Calculated properties

## cubic KBi2 (space group Fd-3m), (311) facet
r²SCAN+rVV10 results
surface formation energy: 0.34 J/m²

## BaV2O6 (space group C222), (131) surface
r2SCAN results
surface formation energy: 0.59 J/m²

## WAlSi (space group P3212), (2-1-12) surface
LDA results
surface formation energy: 2.60 J/m²

## monoclinic Al3AsTe3 (space group Cm), (010) facet
r²SCAN+rVV10 results
surface formation energy: 0.57 J/m²

## orthorhombic VCr2C2 (space group Cmcm), (011) facet
r2SCAN results
surface formation energy: 2.22 J/m²

## monoclinic Na2ZrS3 (space group C2/m), (131) facet
r2SCAN results
surface formation energy: 0.41 J/m²

## Zr2AlN MAX phase, (20-21) facet
r2SCAN results
surface formation energy: 1.73 J/m²

## ThNi2Sn2 (space group P4/nmm), (103) surface, no spin
r2SCAN results
surface formation energy: 1.27 J/m²

## rhombohedral Bi3In3Se8 (space group R-3m), (01-12) facet
r²SCAN+rVV10 results
surface formation energy: 0.32 J/m²

## cubic Mo6GaGe (space group Pm-3), (211) facet
r2SCAN results
surface formation energy: 2.73 J/m²

## Li2Sc3Pt3 (space group P63/mcm), (10-12) surface
r2SCAN results
surface formation energy: 1.20 J/m²

## cubic ScHfRu2 (space group Fm-3m), (110) facet
r²SCAN+rVV10 results
surface formation energy: 2.68 J/m²

## tetragonal CaPd4As2 (space group P42/mnm), (201) facet
r2SCAN results
surface formation energy: 1.08 J/m²

## rhombohedral CaTiO3 (space group R3c), (11-20) facet
r2SCAN results
surface formation energy: 1.24 J/m²

## monoclinic Zr2V2C3 (space group C2/m), (001) facet
r2SCAN results
surface formation energy: 2.38 J/m²

## rhombohedral Cs4BaI6 (space group R-3c), (13-41) facet
r²SCAN+rVV10 results
surface formation energy: 0.22 J/m²